Simulation summary

When Au3ZnGa2 in P4/mmm is calculated with MACE-MPA-0 (machine-learned potential), the elastic constant C11 is 91.08 GPa, the elastic constant C12 is 71.20 GPa, the elastic constant C13 is 79.06 GPa, the elastic constant C33 is 138.7 GPa and the elastic constant C44 is 4.11 GPa. We ran SevenNet-0 (machine-learned potential) on ScTi2PdN in I4/mcm and found that its elastic constant C11 is 226.1 GPa, its elastic constant C12 is 131.0 GPa, its elastic constant C13 is 105.8 GPa, its elastic constant C33 is 206.7 GPa and its elastic constant C44 is -11.27 GPa. We ran PET-OMat-S (machine-learned potential) on La2 Ni1 O6 V1 in R-3 (remark: not the ground state) and found that its elastic constant C11 is 243.8 GPa, its elastic constant C12 is 146.1 GPa, its elastic constant C13 is 101.6 GPa, its elastic constant C33 is 234.6 GPa and its elastic constant C44 is -30.38 GPa. We ran PBEsol on As1 Pt5 Si1 in P4/mmm (remark: doubtful: the cell is unstable against strain in DFT) and found that its elastic constant C11 is 202.9 GPa, its elastic constant C12 is 280.4 GPa, its elastic constant C13 is 184.1 GPa, its elastic constant C33 is 263.9 GPa and its elastic constant C44 is 18.67 GPa. When Ga6 In1 Zn1 in P4/mmm is calculated with PBEsol (remark: doubtful: the cell is unstable against strain in DFT), the elastic constant C11 is 51.99 GPa, the elastic constant C12 is 72.68 GPa, the elastic constant C13 is 56.64 GPa, the elastic constant C33 is 57.68 GPa and the elastic constant C44 is 5.23 GPa. When Ag2AlSn in P4/mmm is calculated with MACE-MPA-0 (machine-learned potential), the elastic constant C11 is 68.85 GPa, the elastic constant C12 is 49.99 GPa, the elastic constant C13 is 48.18 GPa, the elastic constant C33 is 78.33 GPa and the elastic constant C44 is -3.12 GPa. When HgInCl in F-43m is calculated with PBEsol, the elastic constant C11 is 30.36 GPa, the elastic constant C12 is 20.60 GPa and the elastic constant C44 is -0.94 GPa. We ran PBEsol on In2 Mn1 V1 in F-43m (remark: doubtful: the cell is unstable against strain in DFT) and found that its elastic constant C11 is 60.79 GPa, its elastic constant C12 is 100.3 GPa and its elastic constant C44 is -16.31 GPa.